With r2SCAN, we obtain for Mn4N in Pm-3m a density of electronic states g(E) within roughly 0.4 eV on either side of the Fermi level of 0.760 states/eV per atom, a near-EF spin polarization of -51.96 % and a largest on-site spin moment of 3.931 μB. In experiments on it, the ordered moment is 3.9 μB (for Mn, corner site, neutron diffraction). Calculations on TaVN2 in P-6 with r2SCAN yield a density of electronic states g(E) within roughly 0.4 eV on either side of the Fermi level of 0.204 states/eV per atom.